Crystal; Space group; Method; Result
Sc2GaAl; Amm2; r²SCAN; "theoretical density 3.92 g cm⁻³; signed distance to the hull of all other phases (positive above) 51 meV per atom; cohesion energy 4.17 eV/atom; total density of states (TDOS) at EF 0.62 per eV per atom"
ThTeSe2; Pm; vdW-DF-cx; "theoretical density 7.12 g cm⁻³; signed distance to the hull of all other phases (positive above) 79 meV per atom"
Sr3MgGe2O8; C2/c; r²SCAN; "theoretical density 4.91 g cm⁻³; cohesion energy 5.39 eV/atom"
Cu5Zn2Al5; R-3m; r²SCAN; "theoretical density 5.72 g cm⁻³; signed distance to the hull of all other phases (positive above) 34 meV per atom; cohesion energy 3.54 eV/atom; total density of states (TDOS) at EF 0.25 per eV per atom"
NaCaWReO8; I-4; r²SCAN; "theoretical density 5.88 g cm⁻³; signed distance to the hull of all other phases (positive above) 27 meV per atom; cohesion energy 5.85 eV/atom"
Ba2CuMoO6; Cmc21; r²SCAN+U; "theoretical density 6.30 g cm⁻³; signed distance to the hull of all other phases (positive above) 34 meV per atom"
CaScTe2; R-3m; r²SCAN; "theoretical density 4.96 g cm⁻³; signed distance to the hull of all other phases (positive above) 67 meV per atom; cohesion energy 4.23 eV/atom; total density of states (TDOS) at EF 0.59 per eV per atom"
PtWO4; Cmmm; r²SCAN+U; "theoretical density 8.32 g cm⁻³; signed distance to the hull of all other phases (positive above) 254 meV per atom; total density of states (TDOS) at EF 0.14 per eV per atom"
Ta3SiO6; R-3m; r²SCAN; "theoretical density 7.98 g cm⁻³; signed distance to the hull of all other phases (positive above) 115 meV per atom; cohesion energy 7.16 eV/atom"
Na2CeNiO4; P4122; r²SCAN+U; "theoretical density 5.17 g cm⁻³; signed distance to the hull of all other phases (positive above) 51 meV per atom"
LiCuO2; Fd-3m; r²SCAN+U; theoretical density 4.98 g cm⁻³
Ba2Sr4PbFe4O10Br6; P-4m2; r²SCAN+U; "theoretical density 5.19 g cm⁻³; signed distance to the hull of all other phases (positive above) 41 meV per atom"
Zr2Rh; I4/mmm; GGA-PBEsol; "theoretical density 8.45 g cm⁻³; signed distance to the hull of all other phases (positive above) -10 meV per atom; total density of states (TDOS) at EF 0.79 per eV per atom"
CdTe4; P3121; r²SCAN+rVV10; "theoretical density 6.41 g cm⁻³; cohesion energy 2.42 eV/atom"
YTe2; P4/nmm; r²SCAN+rVV10; "theoretical density 6.59 g cm⁻³; cohesion energy 4.49 eV/atom; total density of states (TDOS) at EF 0.16 per eV per atom"
Na5LiAl2F12; R3; r²SCAN; "theoretical density 2.99 g cm⁻³; signed distance to the hull of all other phases (positive above) 17 meV per atom; cohesion energy 4.64 eV/atom"